SnS2 (space group I-42d)
functional: DFT (PBEsol)
static ε_r: 10.1
lab value: SnS2 (P-3m1): static permittivity 6.2 (along c, infrared reflectivity)